Compound & Space group & System & Theory & Work function [eV] & measured \\
\hline
Zr$_{4}$HfMgN$_{6}$ & R$\bar{3}$m, no. 166 & (0001) face & r²SCAN & 3.4 & - \\
Th$_{3}$Na$_{2}$Ge$_{3}$ & P6$_{3}$/mcm, no. 193 & (11$\bar{2}$0) face & r²SCAN+rVV10 & 2.3 & - \\
Nb5Ge3C & P63/mcm & (11-20) surface & r²SCAN+rVV10 & 4.6 & - \\
ZrSc$_{2}$BiS$_{2}$ & P$\bar{3}$m1, no. 164 & (01$\bar{1}$2) face & r²SCAN & 3.4 & - \\
Pb$_{4}$Ac$_{3}$ & Cmcm, no. 63 & (1 1 3) face & r²SCAN+rVV10 & 3.6 & - \\
K2Ag & P63/mmc & (11-28) surface & r²SCAN+rVV10 & 2.3 & - \\
Ti$_{5}$LiO$_{4}$ & P6$_{3}$/mmc, no. 194 & (0001) face & r²SCAN+rVV10 & 1.4 & - \\
Sc$_{3}$N$_{2}$H$_{3}$ & R$\bar{3}$m, no. 166 & (0001) face & r²SCAN & 4.0 & - \\
Al$_{7}$CuZr$_{4}$ & R$\bar{3}$m, no. 166 & (11$\bar{2}$6) face & r²SCAN & 4.0 & - \\
Al$_{2}$FeMn & I4/mmm, no. 139 & (1 0 0) face & r²SCAN & 4.5 & - \\
MoHfC$_{2}$ & P6$_{3}$/mmc, no. 194 & (10$\bar{1}$0) face & r²SCAN & 3.6 & - \\
gamma′-AlPt$_{3}$ & - & (1 1 1) face & r²SCAN & 5.1 & - \\
Nb$_{3}$B$_{4}$ & Immm, no. 71 & (1 1 2) face & r²SCAN & 4.3 & Nb3B4 (Immm): work function 3.89 eV (298 K) \\
Ti$_{9}$S$_{28}$ & P321, no. 150 & (10$\bar{1}$3) face & r²SCAN+rVV10 & 5.5 & - \\
ZnHf & Cmcm, no. 63 & (0 4 1) face & GGA-PBEsol & 4.3 & - \\
Mo$_{4}$Mg$_{3}$N$_{8}$ & P6$_{3}$/mmc, no. 194 & (0001) face & r²SCAN & 2.6 & - \\
Pt$_{3}$Ta & P2$_{1}$/m, no. 11 & (0 0 1) face & r²SCAN & 5.1 & - \\
TiSb2 & I4/mcm & (312) surface & r²SCAN+rVV10 & 4.6 & - \\
Re$_{3}$WSc$_{2}$ & P6$_{3}$/mmc, no. 194 & (0001) face & r²SCAN & 2.8 & - \\
Al$_{2}$Nb$_{3}$C & P4$_{1}$32, no. 213 & (3 1 0) face & r²SCAN+rVV10 & 4.2 & - \\
VZrSi & P4/nmm, no. 129 & (1 1 1) face & GGA-PBEsol & 4.3 & - \\
Au$_{2}$PtBaCs & Cmcm, no. 63 & (0 1 0) face & r²SCAN & 1.4 & - \\
BaPd2Si2 & P4/mmm & (001) surface & r²SCAN & 1.7 & - \\
Sn$_{2}$Zr & Cmcm, no. 63 & (0 2 1) face & r²SCAN & 4.4 & - \\